Simulation summary

According to GGA-PBE, CoNi3Si8 (cobalt nickel silicide) [Pmmm] ((001) in-plane biaxial strain of -2%) (remark: without LO-TO splitting) has a highest zone-center phonon of 443 cm-1.
At the PET-OMat-S (machine-learned potential) level, CuAu-ordered GaP0.5As0.5 shows an energy relative to the R3m order of -1.634 meV/atom.
At the HSE06@PBE level, jadeite (NaAlSi2O6) ((001) in-plane biaxial strain of -0.75%) shows a computed band gap of 7.55 eV.
At the GGA-PBEsol level, Ce2SnO6 (cerium tin oxide) [P-3m1] shows a shear modulus (Hill average) of 69.92 GPa, a Young's modulus (Hill average) of 187.2 GPa, an elastic constant C11 of 285.1 GPa, an elastic constant C12 of 139.3 GPa and an elastic constant C13 of 160.6 GPa.
According to r²SCAN, Cu4PbP10 [R3m] has an electron effective mass of 0.21 m_e.
At the PBE+D3(BJ) level, ScSb3STe5 [R3m] shows a density of 6.097 g/cm³, a mean distance to the nearest neighbour of 2.912 Å, a lattice constant a of 4.156 Å, a lattice constant c of 59.02 Å and a mean distance from the Sc site to its 6 nearest neighbours of 2.928 Å.
According to r²SCAN, ordered InP0.875As0.125 [Cm] has a lattice constant a of 14.53 Å, a lattice constant b of 8.386 Å, a lattice constant c of 7.262 Å, a density of 4.819 g/cm³, a mean distance to the nearest neighbour of 2.560 Å and a β of the conventional cell of 109.5 °.
At the GGA-PBE level, intermetallic RhCo [P3m1] (remark: doubtful: it includes the strain energy of another functional's geometry) shows a formation energy of 0.09 eV/atom.
At the PBEsol+D3(BJ) level, InBP2 [P-4m2] shows a volume of 17.1 Å³/atom.
At the r²SCAN level, Pb3Zr2TiO9 (lead zirconium titanium oxide) [Amm2] ((100) in-plane biaxial strain of -3%) (remark: doubtful) shows an electron effective mass of 1.56 m_e.
At the GGA-PBE level, SnPb5Si2 (tin lead silicide) [P3m1] (under an applied pressure of 6 GPa) shows a lattice constant a of 4.420 Å, a lattice constant c of 14.97 Å, a density of 7.938 g/cm³, a mean distance to the nearest neighbour of 2.648 Å, a shortest distance from Pb to its first shell of neighbours of 2.668 Å and a longest distance from Pb to its first shell of neighbours of 2.923 Å.
At the PET-MAD-S 1.6 (machine-learned potential) level, NbMoTiVSi4 [Pmm2] ((010) in-plane biaxial strain of -1.2%) shows an energy relative to the unstrained cell of 1.934 meV/atom and a mean in-plane stress, positive in tension of -2.177 GPa.